DFT results

Q: What does PBEsol give for LaSr<sub>2</sub>LiSe<sub>4</sub> [P2/m]?
A: The lowest optical-branch frequency at the BZ center (negative for an imaginary mode) is 45.87 1/cm, the mean high-frequency relative permittivity is 6.080 and the mean long-wavelength refractive index is 2.466.

Q: What does SG4 give for CdCaOS [P6<sub>3</sub>mc]?
A: The directionally averaged hole effective mass (harmonic mean) is 0.503 m_0, the Hill-averaged shear modulus G<sub>H</sub> is 28.82 GPa, the Hill Young's modulus E<sub>H</sub> is 76.03 GPa, the single-crystal elastic constant C11 is 110.9 GPa and the single-crystal elastic constant C12 is 51.31 GPa.

Task: estimate the DSH result for C<sub>2</sub>H<sub>6</sub>Zn [P2<sub>1</sub>/c] (at 0.5 gigapascals).
Answer: theoretical band gap 7.15 eV

Task: estimate the HSE06 result for CdPb<sub>4</sub>STe<sub>4</sub> [R-3m] (ε<sub>biax</sub> = -1.6% in the (0001) plane) (remark: without LO-TO splitting).
Answer: highest Γ-point phonon frequency 196 1/cm